Calculated properties

Q: What does r2SCAN+rVV10 and r2SCAN give for ordered Hg0.5Zn0.5Se (Cm) (remark: signs depend on the cell's orientation)?
A: The piezoelectric stress coefficient (e11) is 0.30 C/m², the piezoelectric stress coefficient (e12) is -0.14 C/m², the piezoelectric stress coefficient (e13) is -0.18 C/m², the piezoelectric stress coefficient (e15) is 0.13 C/m², the piezoelectric stress coefficient (e24) is -0.26 C/m² and the piezoelectric stress coefficient (e26) is -0.13 C/m².

Q: What does r²SCAN give for CaRu2Ge2 (I4/mmm)?
A: The highest phonon energy is 35 meV.